Calculated properties

hydrogen–aluminum neutral-atom pair in isolation, lowest-energy state found, with respect to the isolated atoms
functional: scalar-relativistic CCSD(T)
remark: not checked against measurements
interaction energy at a separation of 0.05 Å: 2741.1 eV
interaction energy at a separation of 0.07 Å: 1768.9 eV
interaction energy at a separation of 0.1 Å: 1072.4 eV
interaction energy at a separation of 0.125 Å: 762.0 eV
interaction energy at a separation of 0.15 Å: 563.9 eV
interaction energy at a separation of 0.2 Å: 335.3 eV

amorphous WO$_{3}$, OH coverage 4.1 nm⁻² (native WOx model), bis(ethylcyclopentadienyl)ruthenium adsorbed on a full inhibitor layer of trimethoxy(propyl)silane (bound by Si(nPr)(OMe)3 + H* → SiC5H13O2* + CH4O; 2.0 per nm²), 1.46 nm² periodic slab model
functional: transition-state theory on r2SCAN+rVV10
remark: not checked against measurements; one patch of a glass that a learned potential made; with estimated vibrations
Arrhenius E$_{des}$ for intact molecular desorption at 250 °C: 0.67 eV
log10 of the pre-exponential factor for molecular desorption in s⁻¹ at 250 °C: 18.2
decadic logarithm of the molecular desorption rate constant in s⁻¹ at 150 °C: 10.2
decadic logarithm of the molecular desorption rate constant in s⁻¹ at 250 °C: 11.8
decadic logarithm of the molecular desorption rate constant in s⁻¹ at 350 °C: 12.8

Zn/Hf co-substituted wurtzite GaN with cation-site fractions of 16.7% Zn and 16.7% Hf, zero pressure, single Ga$_{32}$Zn$_{8}$Hf$_{8}$N$_{48}$ SQS realization, uniform (no nucleation or domain walls) switching through the layered hexagonal structure
functional: HSE06 on r2SCAN+rVV10 geometries
theoretical E$_{gap}$ (at the transition state): 2.25 eV

wurtzite aluminium nitride, Re$_\text{Al}$, Δμ$_{i}$ = 0 for all elements, relative to the elemental phases
functional: HSE
remark: a hybrid suits this metal reservoir poorly; not checked against measurements
defect formation energy E^f for a mid-gap Fermi level: 6.55 eV
stable charge state q at midgap E$_{F}$: 1 e
formation energy in the +4 charge state with the Fermi level at the valence band maximum: 0.70 eV
formation energy in the +3 charge state with the Fermi level at the valence band maximum: 0.82 eV
formation energy in the +2 charge state with the Fermi level at the valence band maximum: 1.44 eV
formation energy in the +1 charge state with the Fermi level at the valence band maximum: 3.75 eV

adlayer of fluorine atoms on the Ni/Si-terminated NiSi(010) slab (bulk lattice parameters b < a < c), periodic surface cell of 1.16 square nanometres
functional: rev-vdW-DF2
remark: at best metastable in rev-vdW-DF2; lies above a mixture of thinner and denser layers in rev-vdW-DF2
φ (coverage 7.8 nm⁻²): 6.41 eV
average Bader charge per adsorbate at a coverage of 7.8 nm⁻²: -0.84 e
φ (coverage 8.7 nm⁻²): 6.30 eV
average Bader charge per adsorbate at a coverage of 8.7 nm⁻²: -0.84 e

diamond cubic elemental silicon, Sb$_\text{Si}$–v$_\text{Si}$ complex, charge -2, spin 1/2, about D3d symmetry, nucleus: Si with 4 Si at 2.36 to 2.37 Å, 6.06 Å from the atom with the most spin, mean of 6 alike
functional: DD-PBE0 on HSE06 geometries
remark: probably depends on the cell's size; sensitive to the k-mesh
N↑ − N↓ in the atom's Voronoi cell: 0.007 electrons

H interstitial close to the Si(001)/Si$_{4}$O$_{5}$N$_{2}$ interface, depth 0.4 Å in Si (interface 2), bonded to 1 Si in charge state +1 and to 1 Si in charge state -1
functional: HSE
remark: one site in one model
total spin magnetisation in charge state -1: 0.00 μB
shortest bond distance from the H atom, to a neighbouring Si, charge state -1: 1.567 Å
intrinsic atomic orbital charge, H atom, q = -1: -0.19 e

a-InGaZnO (In:Ga:Zn = 1:1:4), In atom (with a share of the trapped electrons; neighbours O at 2.16, 2.24 and 2.33 Å; nearest metal Zn at 2.65 Å; 4.11 Å from the defect) at an O vacancy holding one H (charge -1; as H on metal; the missing O was bonded to 1 Ga and 3 Zn; nearest metals Ga at 1.7 Å, Zn at 2.0 Å, Zn at 2.5 Å, Zn at 2.6 Å and Zn at 3.3 Å)
functional: r²SCAN
remark: a learned potential made the glass; it may ionize in a larger cell; metals trap two of the electrons, and in HSE06 such forms are almost never as stable as charge +1; includes a lasting rearrangement of the glass
excess s-electron population in the atomic sphere over that of the same atom in the absence of the defect: 0.27

cation-codoped polar orthorhombic HfO$_{2}$ containing Si (3.12% of cation sites) and Ti (3.12% of cation sites), zero external stress, random alloy modelled by one Hf$_{30}$SiTiO$_{64}$ SQS
functional: r2SCAN+rVV10
mean Si charge state from Bader partitioning, positive for electron loss: 3.29 e
mean Hf charge state from Bader partitioning, positive for electron loss: 2.73 e
mean Ti charge state from Bader partitioning, positive for electron loss: 2.36 e
mean O charge state from Bader partitioning, positive for electron loss: -1.37 e

NCHCHN* → CHCHN* + N* on Al/Ni-terminated NiAl(110)
functional: RPBE//rev-vdW-DF2
activation energy from the adsorbed reactant: 1.95 eV

wurtzite AlN with B on 8.33% of the cation sites, (0001) film at +1% biaxial strain, one quasi-random Al44B4N48 cell, single domain
functional: r2SCAN+rVV10
remark: not checked against measurements
piezoelectric stress coefficient e$_{33}$: 1.63 C/m²
piezoelectric stress coefficient e$_{31}$: -0.48 C/m²
piezoelectric stress coefficient e$_{15}$: -0.15 C/m²
thin-film piezoelectric stress constant e31,f (clamped): -0.97 C/m²

clean Mo(110) surface, bis(ethylcyclopentadienyl)ruthenium adsorbed on a full inhibitor layer of aniline (bound by aniline → C6H6N* + ½ H2; 2.6 per nm²), 1.54 nm² periodic slab model
functional: transition-state theory on rev-vdW-DF2//r2SCAN+rVV10
remark: not checked against measurements; with estimated vibrations
Arrhenius E$_{des}$ for intact molecular desorption at 250 °C: 0.57 eV
decadic logarithm of the molecular desorption rate constant in s⁻¹ at 150 °C: 11.4
decadic logarithm of the molecular desorption rate constant in s⁻¹ at 250 °C: 12.7

ZnInGaO4 (R3m), Sb on Ga's site, ordered model, neutral
functional: r²SCAN
d(Sb–O) to the closest O atom: 2.07 Å
interatomic distance r(Sb–O) to the 2nd through 3rd closest O atoms: 2.13 Å
interatomic distance r(Sb–O) to the 4th closest O atom: 2.13 Å
interatomic distance r(Sb–O) to the 5th closest O atom: 2.14 Å

AlMe2Cl adsorbed on bare Ta(110), coverage 0.81 per nm², intact
functional: rev-vdW-DF2
remark: the same calculation in r2SCAN+rVV10 missed its lab check; at best metastable, as a reacted form is lower in r2SCAN+rVV10
adsorption energy relative to half a free dimethylaluminium chloride molecule, [AlMe2Cl]2: -1.36 eV

atomic F adsorbed on fluorinated hexagonal La2O3(0001), with 15.0 F per nm², coverage of 0.83 nm⁻²
functional: rev-vdW-DF2//r2SCAN+rVV10
remark: not checked against measurements; one of several forms of this termination; the surface is metastable, as it has a lower form; a bond of the surface opens
binding energy to the surface (negative if bound): -3.21 eV
adsorption energy relative to ½ F$_{2}$: -2.03 eV

3-atom molybdenum cluster supported on bare β-Si$_{3}$N$_{4}$(0001), most stable 3D or vertical isomer
functional: r2SCAN+rVV10
remark: the surface is metastable, as it has a lower form
smallest Mo-Mo separation within the cluster: 2.26 Å
d$_{min}$(N_surf): 1.97 Å
Bader charge transfer from the cluster to the support (positive when the cluster loses electrons): 1.93 e
total Hirshfeld spin moment of the cluster: 0.0 μB
metal–support adhesion energy of the whole cluster, with the free cluster held in its adsorbed shape (positive if bound): 10.77 eV

decomposition of surface-bound SiH$_{3}$I to SiH$_{2}$I* and H* on Ru/Si-terminated CsCl-type RuSi (110)
functional: harmonic transition-state theory on rev-vdW-DF2
remark: this method missed its lab check on barriers; it probably has a faster way to split
log10 of the backward rate constant in site⁻¹ s⁻¹ at 300 °C and unit coverages: 9.5
log10 of the reaction probability per gas-surface collision at 300 °C: 0.0

vacuum-separated ZrO$_{2}$ (001) slab containing 8 cation planes and constructed from the non-centrosymmetric orthorhombic structure (space group Pca2_1), polarization along c, 1 F⁻ adsorbed on the positive surface and 1 O replaced by F on the negative surface per 27 Å² cell
functional: r2SCAN+rVV10
remark: not checked against measurements
⟨q$_{Bader}$⟩ of cations in cation layer 7 (numbered from the surface that P points to): 2.68 e
⟨q$_{Bader}$⟩ of cations in cation layer 8 (numbered from the surface that P points to): 2.65 e

TiO$_{2}$:Te (rutile, 3 Te_Ti in 8 f.u.), one quasi-random cell, stress-free, space group C2, the ideal rutile cell's axes a ≤ b, single domain at 0 K and fixed strain
functional: DFT-LDA
remark: the same calculation in r2SCAN+rVV10 missed its lab check; the cell is polar, so this may be a frozen ferroelectric's response; undoped rutile TiO2 comes out much too soft
minimum eigenvalue of the total (electronic + ionic) dielectric tensor: 17.7
intermediate principal value of the static permittivity tensor: 66.1
static dielectric constant κ along the highest-permittivity principal axis: 108

CF2 adsorbed on fluorinated anatase TiO2(101), with 5.2 terminal F and 5.2 bridging F per nm², coverage 0.86 per nm², intact
functional: r2SCAN+rVV10
remark: at best metastable, as a reacted form is lower in r2SCAN+rVV10
shortest C-Ti bond length between adsorbate and surface: 2.38 Å
largest change in C–F bond distance upon adsorption: -0.032 Å

a-InGaZnO (In:Ga:Zn = 1:3:6), O atom (bonded to 2 Ga and 2 Zn at 1.89 to 2.15 Å), quenched structure 2, no defects
functional: HSE06 on r2SCAN geometries
remark: such values missed their lab check; a learned potential made the glass
¹⁷O QCC (C_Q): 2.93 MHz

gaseous GaH2(AsH3)⁻, anion of: (arsine)dihydridogallium
functional: ωB97M-V//ωB97X-D3(BJ)
spin multiplicity of the ground state: 1

gaseous V(NEtMe)2, name: bis(ethylmethylamido)vanadium
functional: binary-encounter-Bethe (BEB) theory on Hartree-Fock orbitals with an ωB97M-V threshold
remark: not checked against measurements; Hartree-Fock's electronic state may differ from DFT's
total electron impact ionisation cross-section at 50 eV: 23.2 Å²
total electron impact ionisation cross-section at 70 eV: 24.7 Å²
total electron impact ionisation cross-section at 100 eV: 24.2 Å²
total electron impact ionisation cross-section at 200 eV: 19.4 Å²
total electron impact ionisation cross-section at 500 eV: 11.5 Å²
total electron impact ionisation cross-section at 1000 eV: 7.02 Å²

gas-phase reaction ZrCl3(NEt2) → ZrCl2(NEt2) + Cl
functional: ωB97M(2)//PBE0-D3(BJ)
remark: not checked against measurements
bond dissociation enthalpy at 298 K: 488.8 kJ/mol

gas-phase dissociative electron attachment e⁻ + Si(NMe2)2(OMe) → Si(NMe2)2 + OCH3⁻
functional: ωB97M-V//ωB97X-D3(BJ)
remark: not checked against measurements
reaction threshold energy from thermochemistry at 0 K: 1.27 eV

bulk ZnO (P63mc), etch reaction ZnO(s) + 2 HCl(g) + NMe3(g) → ZnCl2(NMe3)(g) + H2O(g)
functional: rev-vdW-DF2//r2SCAN+rVV10
remark: only r2SCAN+rVV10 has a lab check's verdict
overall reaction energy, normalised to the number of atoms removed: -1.10 eV

bare ($\bar{1}$11)-oriented monoclinic HfO$_{2}$ surface, ordered monolayer of the phosphonic acid C11H26NO3P (R-PO(OH)2 → RPO3H* + H*, R = 11-aminoundecyl, H* on a surface anion), molecules packed at 2.29 per nm², 1 to a cell
functional: optB88-vdW on rev-vdW-DF2 geometries
remark: this kind of calculation missed its lab check; such changes were mostly too negative; protons moved, so the layer isn't quite the equation's product
coating-induced vacuum level shift without band bending: -1.92 eV

a-InGaZnO (In:Ga:Zn = 3:1:1), Ga atom (bonded to 4 O; 3.13 Å from the defect) at interstitial H (charge +1; as a hydroxyl; nearest metals Zn at 2.4 Å, Zn at 2.4 Å, In at 2.6 Å, Zn at 2.8 Å and Zn at 2.9 Å)
functional: r²SCAN
remark: not checked against measurements; a learned potential made the glass; without the cell's charged background, about 0.2 eV higher per unit of positive charge; with the core hole its sign may differ
initial-state gallium 1s core-electron binding energy minus its mean value in the film without defects: -0.07 eV
initial-state Ga 1s core-level shift (CLS) from the same atom's binding energy in the pristine structure: 0.19 eV

grain-boundary Mn in fcc Cu (Σ13 symmetric tilt, plane (510), axis [001]), solute in place of Cu, solute density per area 3.07 nm⁻²
functional: r2SCAN + Landauer transport
remark: this method missed its lab check on pure metals' clean boundaries; what a magnetic solute adds depends strongly on the functional; may not be converged
additional specific resistance due to the solute: 0.037 fΩ m²
AR: 0.149 fΩ m²
average reflection probability R: 14.4 %
Landauer conductance divided by cross-sectional area: 0.9667 ×10¹⁵ S/m²

zinc-blende InP (F-43m), B on In's site, charge 0, Td symmetry, local vibrational mode: the highest of 2, 3-fold degenerate
functional: RPBE at r2SCAN's lattice
harmonic wavenumber for a supercell of 64 lattice sites with single-k-point sampling: 508 cm-1

rs-MgO (16-f.u. supercell, 8 Mg replaced with Ca), single stress-free SQS cell, P1, axes a$_{pc}$ ≤ b$_{pc}$ ≤ c$_{pc}$
functional: GGA-PBEsol
remark: the same calculation in PBEsol on the r2SCAN+rVV10 structure missed its lab check
aa component of the electronic dielectric tensor: 3.65
high-frequency relative permittivity ε$_{∞}$ in the b direction: 3.66
ε^∞_cc: 3.66

a-InGaZnO (In:Ga:Zn = 2:1:2), O atom (bonded to 3 In and 1 Zn; 3.23 Å from the defect) at an O vacancy (charge +2; the missing O was bonded to 3 In; nearest metals In at 2.2 Å, In at 2.9 Å, In at 3.0 Å, Zn at 3.1 Å and Ga at 3.6 Å)
functional: LAK on r2SCAN geometries
remark: such values missed their lab check; a learned potential made the glass
¹⁷O QCC (C_Q): -1.94 MHz